Simulation summary

Task: estimate the transition-state theory on ωB97M(2)//PBE0-D3(BJ) with Lindemann falloff result for the gas-phase reaction Zn(C2H5)Br → ZnHBr + C2H4 (remark: the same calculation in ωB97M-V missed its lab check on main-group rates).
Answer: log10 of the rate constant in s⁻¹ at 300 °C in 100 Pa of N₂ -7.0

Task: estimate the r2SCAN+rVV10 result for one niobium atom on an unsupported, defect-free monolayer of GaS (as adsorbed) (remark: this method missed its lab check).
Answer: distance from the sheet's mid-plane 4.18 Å